amorphous In-Ga oxide (In:Ga = 1:1), O atom (neighbours Ga at 1.85 Å (which has 5 O), Ga at 1.90 Å (6 O), Ga at 1.95 Å (5 O); 3.39 Å from the defect) at an O vacancy holding one H (charge +1; as H on metal; the missing O was bonded to 1 In and 2 Ga; nearest metals Ga at 1.9 Å, In at 2.3 Å, Ga at 2.8 Å, In at 3.5 Å and In at 3.6 Å)
functional: LAK on r²SCAN geometries
remark: such values missed their lab check; a learned potential made the glass
nuclear quadrupole coupling constant C_Q of ¹⁷O: 4.30 MHz
ηQ: 0.51

amorphous Ga-Zn oxide (Ga:Zn = 2:1), O atom (bonded to 2 Ga and 1 Zn at 1.84 to 2.04 Å), defect-free, quenched sample 5
functional: HSE06 on r²SCAN geometries
remark: such values missed their lab check; a learned potential made the glass
nuclear quadrupole coupling constant C_Q of ¹⁷O: 5.08 MHz

amorphous In-Ga-Zn oxide (In:Ga:Zn = 1:3:2), O atom (bonded to 3 In and 1 Zn at 1.98 to 2.21 Å), defect-free, quenched sample 6
functional: r²SCAN
remark: such values missed their lab check; a learned potential made the glass; the sign means little, as η is near 1
nuclear quadrupole coupling constant C_Q of ¹⁷O: 2.23 MHz
ηQ: 0.90

amorphous In-Ga oxide (In:Ga = 1:5), O atom (bonded to 3 Ga; 3.81 Å from the defect) at an O vacancy holding one H (charge -1; as H on metal; the missing O was bonded to 1 In and 2 Ga; nearest metals Ga at 1.4 Å, Ga at 1.6 Å, In at 2.4 Å, Ga at 2.9 Å and Ga at 3.4 Å)
functional: HSE06 on r²SCAN geometries
remark: such values missed their lab check; a learned potential made the glass; metals trap two of the electrons, and in HSE06 such forms are almost never as stable as charge +1
nuclear quadrupole coupling constant C_Q of ¹⁷O: 4.83 MHz

amorphous InZnO_x (In/Zn = 1/1), O atom (bonded to 3 In and 1 Zn; 3.94 Å from the defect) at an O vacancy holding one H (charge -1; as H on metal; the missing O was bonded to 1 In and 2 Zn; nearest metals Zn at 1.7 Å, Zn at 1.9 Å, In at 2.1 Å, Zn at 3.3 Å and Zn at 3.5 Å)
functional: HSE06 on r²SCAN geometries
remark: such values missed their lab check; a learned potential made the glass; it may ionize in a larger cell; metals trap two of the electrons, and in HSE06 such forms are almost never as stable as charge +1
nuclear quadrupole coupling constant C_Q of ¹⁷O: 1.50 MHz

amorphous multicomponent oxide with In, Ga and Zn cations in a mole ratio of 3:2:1, O atom (bonded to 1 In and 2 Ga; 2.80 Å from the defect) at an O vacancy holding two H (charge +2; as one H on metal and a hydroxyl; the missing O was bonded to 3 In and 1 Ga; nearest metals In at 2.1 Å, In at 2.2 Å, Ga at 2.4 Å, In at 2.4 Å and Ga at 3.7 Å)
functional: HSE06 on r²SCAN geometries
remark: such values missed their lab check; a learned potential made the glass
nuclear quadrupole coupling constant C_Q of ¹⁷O: 4.29 MHz

amorphous InZnO_x (In/Zn = 2/1), O atom (bonded to 4 In at 2.08 to 2.40 Å), defect-free, quenched sample 3
functional: HSE06 on r²SCAN geometries
remark: such values missed their lab check; a learned potential made the glass
nuclear quadrupole coupling constant C_Q of ¹⁷O: 2.24 MHz

amorphous InGaO_x (In/Ga = 1/2), O atom (bonded to 1 In and 3 Ga; 3.88 Å from the defect) at an O vacancy (charge +2; the missing O was bonded to 2 In and 2 Ga; nearest metals In at 2.0 Å, Ga at 2.3 Å, Ga at 2.4 Å, In at 2.5 Å and In at 3.5 Å)
functional: r²SCAN
remark: such values missed their lab check; a learned potential made the glass
nuclear quadrupole coupling constant C_Q of ¹⁷O: 2.92 MHz
ηQ: 0.63

amorphous In-Ga-Zn oxide (In:Ga:Zn = 5:1:6), O atom (bonded to 3 In and 1 Zn; 3.67 Å from the defect) at an O vacancy (charge +2; the missing O was bonded to 3 In and 1 Ga; nearest metals In at 2.4 Å, In at 2.5 Å, Ga at 2.6 Å, In at 2.8 Å and Zn at 3.4 Å)
functional: r²SCAN
remark: such values missed their lab check; a learned potential made the glass
nuclear quadrupole coupling constant C_Q of ¹⁷O: -2.23 MHz
ηQ: 0.87

amorphous GaZnO_x (Ga/Zn = 1/5), O atom (bonded to 4 Zn; 3.96 Å from the defect) at interstitial H (charge -1; as a hydroxyl; nearest metals Ga at 2.4 Å, Zn at 2.6 Å, Zn at 2.7 Å, Zn at 2.8 Å and Zn at 2.8 Å)
functional: HSE06 on r²SCAN geometries
remark: such values missed their lab check; a learned potential made the glass; metals trap two of the electrons, and in HSE06 such forms are almost never as stable as charge +1; includes a lasting rearrangement of the glass
nuclear quadrupole coupling constant C_Q of ¹⁷O: 1.90 MHz

amorphous GaZnO_x (Ga/Zn = 5/1), O atom (bonded to 3 Ga at 1.83 to 1.94 Å), defect-free, quenched sample 5
functional: HSE06 on r²SCAN geometries
remark: such values missed their lab check; a learned potential made the glass
nuclear quadrupole coupling constant C_Q of ¹⁷O: 5.13 MHz

amorphous InGaO_x (In/Ga = 2/1), O atom (bonded to 4 In; 3.04 Å from the defect) at an O vacancy with one H 4.1 Å away (charge -1; as H on metal; the missing O was bonded to 1 In and 2 Ga; the metals nearest to the vacant site are In at 1.6 Å, In at 1.6 Å, In at 2.9 Å, In at 3.2 Å and Ga at 3.5 Å)
functional: HSE06 on r²SCAN geometries
remark: such values missed their lab check; a learned potential made the glass; metals trap two of the electrons, and in HSE06 such forms are almost never as stable as charge +1
nuclear quadrupole coupling constant C_Q of ¹⁷O: 3.16 MHz

amorphous multicomponent oxide with In, Ga and Zn cations in a mole ratio of 2:1:3, O atom (bonded to 3 In and 1 Zn at 2.10 to 2.43 Å), defect-free, quenched sample 7
functional: r²SCAN
remark: such values missed their lab check; a learned potential made the glass; the sign means little, as η is near 1
nuclear quadrupole coupling constant C_Q of ¹⁷O: 3.27 MHz
ηQ: 0.93

amorphous In-Ga-Zn oxide (In:Ga:Zn = 4:1:1), O atom (bonded to 1 In, 1 Ga and 2 Zn; 3.59 Å from the defect) at interstitial H (charge -1; as a hydroxyl; nearest metals Zn at 2.4 Å, In at 2.7 Å, In at 3.1 Å, Ga at 3.1 Å and Ga at 3.2 Å)
functional: HSE06 on r²SCAN geometries
remark: such values missed their lab check; a learned potential made the glass; it may ionize in a larger cell; metals trap two of the electrons, and in HSE06 such forms are almost never as stable as charge +1; includes a lasting rearrangement of the glass; the sign means little, as η is near 1
nuclear quadrupole coupling constant C_Q of ¹⁷O: -2.83 MHz

amorphous multicomponent oxide with In, Ga and Zn cations in a mole ratio of 1:2:1, O atom (bonded to 1 In and 2 Ga at 1.83 to 2.13 Å), defect-free, quenched sample 8
functional: HSE06 on r²SCAN geometries
remark: such values missed their lab check; a learned potential made the glass
nuclear quadrupole coupling constant C_Q of ¹⁷O: 6.05 MHz

amorphous-phase In2O3, O atom (bonded to 4 In at 2.11 to 2.30 Å), defect-free, quenched sample 5
functional: r²SCAN
remark: such values missed their lab check; a learned potential made the glass
nuclear quadrupole coupling constant C_Q of ¹⁷O: 2.17 MHz
ηQ: 0.69

amorphous multicomponent oxide with In, Ga and Zn cations in a mole ratio of 2:1:2, O atom (bonded to 3 In and 1 Zn; 3.26 Å from the defect) at an O vacancy (charge +2; the missing O was bonded to 2 In, 1 Ga and 1 Zn; nearest metals Zn at 2.0 Å, Ga at 2.5 Å, In at 2.6 Å, In at 2.7 Å and Ga at 2.8 Å)
functional: HSE06 on r²SCAN geometries
remark: such values missed their lab check; a learned potential made the glass
nuclear quadrupole coupling constant C_Q of ¹⁷O: -3.13 MHz

amorphous-phase Ga2O3, O atom (bonded to 3 Ga; 3.83 Å from the defect) at interstitial H (charge -1; as a hydroxyl; nearest metals Ga at 2.4 Å, Ga at 2.4 Å, Ga at 2.5 Å, Ga at 3.0 Å and Ga at 3.2 Å)
functional: LAK on r²SCAN geometries
remark: such values missed their lab check; a learned potential made the glass; metals trap two of the electrons
nuclear quadrupole coupling constant C_Q of ¹⁷O: 5.87 MHz

amorphous InZnO_x (In/Zn = 1/3), O atom (bonded to 3 In and 1 Zn; 3.88 Å from the defect) at interstitial H (charge -1; as a hydroxyl; nearest metals Zn at 2.4 Å, Zn at 2.9 Å, In at 2.9 Å, Zn at 2.9 Å and In at 3.0 Å)
functional: LAK on r²SCAN geometries
remark: such values missed their lab check; a learned potential made the glass; it may ionize in a larger cell; metals trap two of the electrons, and in HSE06 such forms are almost never as stable as charge +1; includes a lasting rearrangement of the glass
nuclear quadrupole coupling constant C_Q of ¹⁷O: 3.75 MHz

amorphous multicomponent oxide with In, Ga and Zn cations in a mole ratio of 1:4:1, O atom (bonded to 1 In and 2 Ga; 3.12 Å from the defect) at an O vacancy (charge 0; the missing O was bonded to 2 Ga; nearest metals Ga at 1.7 Å, Ga at 1.7 Å, Zn at 2.7 Å, Ga at 2.9 Å and Zn at 3.1 Å)
functional: r²SCAN
remark: such values missed their lab check; a learned potential made the glass
nuclear quadrupole coupling constant C_Q of ¹⁷O: 5.44 MHz
ηQ: 0.65

amorphous multicomponent oxide with In, Ga and Zn cations in a mole ratio of 2:3:1, O atom (bonded to 2 In, 1 Ga and 1 Zn; 3.45 Å from the defect) at an O vacancy holding one H (charge +1; as H on metal; the missing O was bonded to 2 In and 2 Ga; nearest metals In at 2.1 Å, Ga at 2.2 Å, Ga at 2.4 Å, In at 2.5 Å and Zn at 2.9 Å)
functional: LAK on r²SCAN geometries
remark: such values missed their lab check; a learned potential made the glass
nuclear quadrupole coupling constant C_Q of ¹⁷O: -1.99 MHz

amorphous multicomponent oxide with In, Ga and Zn cations in a mole ratio of 1:1:4, O atom (bonded to 4 Zn; 3.91 Å from the defect) at interstitial H (charge -1; as a hydroxyl; nearest metals Ga at 2.5 Å, Zn at 2.6 Å, Zn at 2.6 Å, Zn at 2.9 Å and Ga at 2.9 Å)
functional: HSE06 on r²SCAN geometries
remark: such values missed their lab check; a learned potential made the glass; it may ionize in a larger cell; metals trap two of the electrons, and in HSE06 such forms are almost never as stable as charge +1
nuclear quadrupole coupling constant C_Q of ¹⁷O: -2.70 MHz

amorphous InGaZnO4 (cooled at 3 K/ps), O atom (bonded to 1 In, 1 Ga and 1 Zn; 3.42 Å from the defect) at interstitial H (charge -1; as a hydroxyl; nearest metals Ga at 2.4 Å, Zn at 2.4 Å, In at 2.5 Å, In at 2.8 Å and Ga at 3.3 Å)
functional: LAK on r²SCAN geometries
remark: such values missed their lab check; a learned potential made the glass; it may ionize in a larger cell; metals trap two of the electrons, and in HSE06 such forms are almost never as stable as charge +1; includes a lasting rearrangement of the glass
nuclear quadrupole coupling constant C_Q of ¹⁷O: 4.96 MHz

amorphous In-Ga-Zn oxide (In:Ga:Zn = 10:1:1), O atom (bonded to 4 In; 3.57 Å from the defect) at an O vacancy with one H 2.6 Å away (charge -1; as H on metal; the missing O was bonded to 3 In; the metals nearest to the vacant site are In at 1.9 Å, In at 2.2 Å, In at 2.3 Å, In at 2.9 Å and Zn at 3.2 Å)
functional: r²SCAN
remark: such values missed their lab check; a learned potential made the glass; it may ionize in a larger cell; metals trap two of the electrons, and in HSE06 such forms are almost never as stable as charge +1
nuclear quadrupole coupling constant C_Q of ¹⁷O: 1.23 MHz
ηQ: 0.24

amorphous Ga-Zn oxide (Ga:Zn = 1:1), O atom (bonded to 1 Ga and 2 Zn; 3.99 Å from the defect) at an O vacancy holding one H (charge +1; as H on metal; the missing O was bonded to 2 Ga and 1 Zn; nearest metals Ga at 1.8 Å, Ga at 1.9 Å, Zn at 2.6 Å, Zn at 2.9 Å and Ga at 3.3 Å)
functional: HSE06 on r²SCAN geometries
remark: such values missed their lab check; a learned potential made the glass
nuclear quadrupole coupling constant C_Q of ¹⁷O: 5.29 MHz

amorphous multicomponent oxide with In, Ga and Zn cations in a mole ratio of 2:1:1, O atom (bonded to 1 In, 1 Ga and 2 Zn; 3.71 Å from the defect) at interstitial H (charge -1; as a hydroxyl; nearest metals Ga at 2.2 Å, Zn at 2.3 Å, In at 2.4 Å, In at 3.0 Å and In at 3.0 Å)
functional: HSE06 on r²SCAN geometries
remark: such values missed their lab check; a learned potential made the glass; it may ionize in a larger cell; metals trap two of the electrons, and in HSE06 such forms are almost never as stable as charge +1
nuclear quadrupole coupling constant C_Q of ¹⁷O: 3.16 MHz

amorphous InZnO_x (In/Zn = 1/2), O atom (bonded to 1 In and 3 Zn; 2.88 Å from the defect) at an O vacancy holding one H (charge -1; as H on metal; the missing O was bonded to 2 In and 2 Zn; nearest metals Zn at 1.9 Å, In at 1.9 Å, Zn at 2.4 Å, In at 2.6 Å and Zn at 3.0 Å)
functional: LAK on r²SCAN geometries
remark: such values missed their lab check; a learned potential made the glass; it may ionize in a larger cell; metals trap two of the electrons, and in HSE06 such forms are almost never as stable as charge +1; the sign means little, as η is near 1
nuclear quadrupole coupling constant C_Q of ¹⁷O: 3.26 MHz

amorphous GaZnO_x (Ga/Zn = 1/2), O atom (bonded to 2 Ga and 1 Zn; 3.84 Å from the defect) at interstitial H (charge -1; as H on metal; nearest metals Zn at 1.6 Å, Zn at 2.0 Å, Zn at 2.4 Å, Ga at 2.5 Å and Ga at 2.9 Å)
functional: r²SCAN
remark: such values missed their lab check; a learned potential made the glass; usually not the lowest form at this charge; includes a lasting rearrangement of the glass
nuclear quadrupole coupling constant C_Q of ¹⁷O: 5.99 MHz
ηQ: 0.84

amorphous In-Zn oxide (In:Zn = 5:1), O atom (bonded to 1 In and 3 Zn at 2.02 to 2.10 Å), defect-free, quenched sample 3
functional: HSE06 on r²SCAN geometries
remark: such values missed their lab check; a learned potential made the glass
nuclear quadrupole coupling constant C_Q of ¹⁷O: -3.14 MHz

amorphous multicomponent oxide with In, Ga and Zn cations in a mole ratio of 3:1:1, O atom (bonded to 2 In, 1 Ga and 1 Zn at 1.85 to 2.25 Å), defect-free, quenched sample 8
functional: r²SCAN
remark: such values missed their lab check; a learned potential made the glass
nuclear quadrupole coupling constant C_Q of ¹⁷O: 2.65 MHz
ηQ: 0.64